Computed values

Within PBEsol on r2SCAN geometries, an extra Ga atom in densified amorphous SiO2 (charge +1, mean over cells) (remark: not checked against measurements; the glass is a bond-switching model) is found to have an Em (10 Å, from lowest-energy site) of 1.39 eV. an extra Ge atom in amorphous silicon oxycarbide with 9% C and no H (charge 0, mean over cells) was studied in r2SCAN meta-GGA (remark: not checked against measurements; the glass is a bond-switching model), where its Em (10 Å, from lowest-energy site) equals 3.19 eV. Within r2SCAN+rVV10 on r2SCAN geometries, an extra cobalt atom in organosilicate glass (SiCOH) with one methyl group per three Si (charge 0, mean over cells) (remark: not checked against measurements; the glass is a bond-switching model; an electronic state is unsure) is found to have an Em (10 Å, from lowest-energy site) of 1.35 eV. Within r2SCAN+rVV10 on r2SCAN geometries, an extra Ca atom in amorphous La2O3 (charge +2, mean over cells) (remark: not checked against measurements; a learned potential made the glass; a lower path may be missing) is found to have an Em (10 Å, from lowest-energy site) of 4.53 eV. an Mo atom inserted into amorphous TeO2 (charge 0, mean over cells) was studied in r2SCAN meta-GGA (remark: not checked against measurements; a learned potential made the glass; a saddle is unconfirmed; a lower path may be missing), where its Em (10 Å, from lowest-energy site) equals 4.83 eV. Within r2SCAN+rVV10 on r2SCAN geometries, an In atom inserted into amorphous La2Si2O7 (charge +1, mean over cells) (remark: not checked against measurements; a learned potential made the glass; a lower path may be missing) is found to have an Em (10 Å, from lowest-energy site) of 2.60 eV. Within r2SCAN meta-GGA, an La atom inserted into amorphous WO3 (charge +3, mean over cells) (remark: not checked against measurements; a learned potential made the glass; may be too low, as a lower state was found; a lower path may be missing) is found to have an Em (10 Å, from lowest-energy site) of 2.23 eV. an Mg atom inserted into amorphous La2Si2O7 (charge +2, mean over cells) was studied in PBEsol on r2SCAN geometries (remark: not checked against measurements; a learned potential made the glass; a lower path may be missing; the glass settles at the lowest site, which raises the barrier), where its Em (10 Å, from lowest-energy site) equals 2.74 eV.